Formula; Symmetry; Case; Theory; Remark; Result
C₁₆H₁₆Ag₂F₆N₂O₆S₄; P1̄; -; r²SCAN+rVV10; -; "layer spacing in the crystal 10.78 Å; shortest contact between layers 2.15 Å"
barium zinc pyrophosphate(010); P1̄; terminated by ZnO₂ over O; r2SCAN; -; "filled surface states above valence top 0.36 eV; tensile surface stress averaged over directions 0.4 N/m"
scheelite-type zirconium silicate; -; vacancy on the Si sublattice (VSi), growth conditions most conducive to defect formation; r²SCAN with HSE06 band edges; further charges may be stable; "formation energy with Fermi level at valence band top (charge +4) 3.61 eV; formation energy with Fermi level at valence band top (charge +3) 2.82 eV; formation energy with Fermi level at valence band top (charge +2) 3.45 eV; formation energy with Fermi level at valence band top (charge +1) 4.78 eV; formation energy with Fermi level at valence band top (charge 0) 6.63 eV; formation energy with Fermi level at valence band top (charge -1) 8.47 eV"
half-Heusler ScPtSb; F4̄3m; vacancy on the Pt sublattice (VPt), growth conditions most conducive to defect formation; r²SCAN with HSE06 band edges; further charges may be stable; formation energy with Fermi level in mid gap 0.76 eV
wurtzite aluminum nitride; -; Hf–N complex (Hf_Al–Nᵢ); HSE06; -; "metastable transition level above valence band (0/-1) 5.31 eV; metastable transition level below conduction band (0/-1) 0.28 eV; metastable transition level above valence band (-1/-2) 3.40 eV; metastable transition level below conduction band (-1/-2) 2.20 eV"
SnₓSi₁₋ₓO₂ (x = 0.738); P4₂/mnm; random mixed crystal; HSE06; -; "calculated band gap with spin-orbit coupling 3.19 eV; calculated gap bowing 4.71 eV"
K₂Ca₆Si₄O₁₅; P2/c; Li-for-Ca substitution (LiCa), crystallographic site 2e, x/a = 0, y/b = 0.7, z/c = 0.25; r²SCAN with HSE06 band edges; further charges may be stable; "transition level above valence band (0/-1) 1.47 eV; transition level below conduction band (0/-1) 5.19 eV"
wurtzite GaN; P63mc; Fe on Ga's site next to Li on Ga's site; r2SCAN; -; "binding energy (positive if they attract) (Fe_Ga(0) + Li_Ga(+1) → Fe_Ga–Li_Ga(+1)) 0.99 eV; binding energy (positive if they attract) (Fe_Ga(0) + Li_Ga(0) → Fe_Ga–Li_Ga(0)) 0.71 eV; binding energy (positive if they attract) (Fe_Ga(0) + Li_Ga(-1) → Fe_Ga–Li_Ga(-1)) 0.56 eV; binding energy (positive if they attract) (Fe_Ga(0) + Li_Ga(-2) → Fe_Ga–Li_Ga(-2)) 0.10 eV"
pre-perovskite lead titanate; -; Tl-for-Pb substitution (TlPb); HSE06; -; "transition level above valence band (+1/-1) 1.18 eV; transition level below conduction band (+1/-1) 2.34 eV"
lanthanum oxysulfate; C2/c; native O interstitial (Oᵢ); r²SCAN with HSE06 band edges; -; "zero phonon line (electron capture at charge -1) 3.46 eV; relaxation energy (electron capture at charge -1) 1.68 eV; mean phonon energy (electron capture at charge -1) 64 meV; lower bound on the Huang Rhys factor (electron capture at charge -1) 26.3; classical barrier to nonradiative capture (electron capture at charge -1) 0.47 eV; emission peak if radiative (electron capture at charge -1) 1.77 eV"
CdBeS2; I-42d; Cd on S's site; r²SCAN with HSE06 band edges; -; "transition level above valence band (-1/-2) 3.48 eV; transition level below conduction band (-1/-2) 0.05 eV"
Be₂Ge₂As₃P(111̄); C2; terminated by P over BeGe, from the bulk band edges; r2SCAN; -; ionization energy 5.31 eV
ZnAl₂GeN₄(101); I4̄2m; terminated by half a plane of Zn over N, from the bulk band edges; r2SCAN; -; electron affinity 2.82 eV
beta-gallium oxide; -; In–Sn complex (InGa–SnGa); PBE0; -; binding energy (positive if they attract) (In_Ga(0) + Sn_Ga(+1) → In_Ga–Sn_Ga(+1)) -0.01 eV
Ba3NiIr2O9; P63/mmc; (0001) surface, ending in half a plane of Ni over BaO3; r2SCAN; -; surface energy 0.88 J/m2
LiCuCO₃; P2₁/c; N-for-O substitution (NO), crystallographic site 4e, x/a = 0.14, y/b = -0.0, z/c = 0.32; r²SCAN with HSE06 band edges; further charges may be stable; "zero phonon line (electron capture at charge 0) 2.11 eV; relaxation energy (electron capture at charge 0) 0.51 eV; mean phonon energy (electron capture at charge 0) 108 meV; lower bound on the Huang Rhys factor (electron capture at charge 0) 4.7; classical barrier to nonradiative capture (electron capture at charge 0) 1.26 eV; emission peak if radiative (electron capture at charge 0) 1.60 eV"